DFT results

Q: What does PET-MAD-S 1.6 (machine-learned potential) give for orthorhombic InGaS2 [Ima2]?
A: The Voigt–Reuss–Hill shear modulus is 19.12 GPa, the modulus of elasticity (Hill average) is 48.23 GPa, the highest Gamma-point phonon wavenumber of the calculated cell is 391.9 cm-1, the VRH Poisson's ratio is 0.261, the longitudinal sound velocity vl (polycrystalline) is 3.736 km s⁻¹ and the vt (polycrystal) is 2.124 km s⁻¹.

Q: What does DFT (LDA) give for SnSi3CGe3 [Amm2] (remark: doubtful: it includes the strain energy of another functional's geometry)?
A: The formation energy from the elements is 0.38 eV atom⁻¹.

Q: What does MS0 give for K2LiOCl [P4/mmm] (remark: doubtful)?
A: The mh* (harmonic average over directions) is 2.157 m_e.

When GaN (F-43m) is measured, the electronic permittivity is 5.3 (zincblende, 300 K) and the refractive index is 2.5 (zincblende, at 413 nm).
Task: estimate the DFT-r2SCAN result for zinc blende gallium nitride [F-43m].
Answer: average electronic part of the relative permittivity 5.504, long-wavelength index of refraction (isotropic average) 2.346 and optical birefringence (extraordinary minus ordinary) 0.000

Q: What does r2SCANh give for chalcopyrite beryllium silicon nitride ((110)-plane biaxial strain: +2%, cell clamped out of plane)?
A: The calculated band gap is 4.93 eV.

Q: What does DFT-PBEsol give for orthorhombic TiGaSi [Cmcm] (-2.4% isotropic strain within the (001) plane)?
A: The atomic volume is 14.2 Å3/atom.

Q: What does MACE-MPA-0+D3(BJ) (machine-learned potential) give for trigonal SrPbTeO6 [P312]?
A: The atomic volume is 15.6 Å3/atom.

Task: estimate the DFT-r2SCAN result for rhombohedral IrNiSi4 [R-3m].
Answer: ab-plane electron-phonon resistivity at 300 K 14.73 μΩ·cm, ρc (phonon-limited, 300 K) 19.60 μΩ·cm, total EPC strength λ 0.384 and electronic mean free path at T = 300 K 11.89 nm

Q: What does r2SCAN+D3(BJ) give for monoclinic Re3S3Se2Te [Cm]?
A: The average distance from Re to its 6 nearest neighbors is 2.489 angstrom.

Task: estimate the DFT-HSE06 result for monoclinic TaWRu4Ag2 [C2/m].
Answer: atomic volume 14.7 Å3/atom

Q: What does DFT-r2SCAN give for tetragonal CaCu2Zn2 [I4/mmm]?
A: The mean density of states in a window of roughly ±0.2 eV centred on EF is 0.412 states/eV per atom.

Q: What does DFT-r2SCAN give for Sr2TaNO3 [Cmcm]?
A: The lowest q = 0 optical phonon frequency ν_opt (minus sign if imaginary) is -62.17 cm-1.